Computed values

According to HSE06@PBE, the magnesium tin oxide MgSnO₂ (P4/nmm) has a calculated smallest direct gap of 2.389 eV.
According to HSE06@PBE, the aluminum indium gallium oxide Al₂InGaO₆ (P3̄m1) (-0.8% (0001) biaxial strain) has a calculated smallest direct gap of 4.324 eV.